formula; space group; case; theory; remark; result
BaSrSiO4; Pnma, no. 62; substitutionally disordered alloy; DFT-r2SCAN; The cell didn't keep the structure that is given, since the atoms of one kind of site moved 0.28 Å together, so its values are those of a distorted form; "mixing energy 12.6 meV/atom; interaction parameter 0.176 eV per shared site; density 5.00 g/cm³; volume above Vegard's law 0.9 %"
Al2BiSb; I-42d, no. 122; Mg_{Al}, in the growth that favours it most; r2SCAN+rVV10 with HSE06 band edges; -; formation energy with Fermi level in mid gap 0.31 eV
CoGa2F9(001) surface; C2/m, no. 12; half a plane of F termination above Ga, from the bulk band edges; r2SCAN+U; -; ionization potential 10.94 eV
NiNb2O6(100) surface; Pbcn, no. 60; half a plane of Ni termination above O, from the bulk band edges; DFT-HSE06; -; electron affinity 2.42 eV
CaLu2O4; Pnma, no. 62; -; r2SCAN with HSE06 band edges; -; "p type limit above valence band 1.13 eV; n type limit below conduction band 0.63 eV"
Mg2P2Se6; R-3, no. 148; Cl_{Se}; r2SCAN+rVV10 with HSE06 band edges; -; "transition level above valence band (+1/0) 1.05 eV; transition level below conduction band (+1/0) 1.95 eV; transition level above valence band (0/-1) 1.35 eV; transition level below conduction band (0/-1) 1.65 eV"
RbDyS2; R-3m, no. 166; P_{S}; r2SCAN+rVV10 with HSE06 band edges; 4f levels left out; "transition level above valence band (+3/+2) 0.41 eV; transition level below conduction band (+3/+2) 2.78 eV; transition level above valence band (+2/+1) 0.62 eV; transition level below conduction band (+2/+1) 2.57 eV; transition level above valence band (+1/0) 0.73 eV; transition level below conduction band (+1/0) 2.46 eV"
Ba2Al2O5; Imma; interstitial O; r2SCAN with HSE06 band edges; "further charges may be stable; The perfect crystal gains by a distortion that a defect or a carrier set off in another calculation, so it is probably unstable at 0 K, and these numbers are for the undistorted form"; emission width at 300 K (electron capture at charge -1) 0.77 eV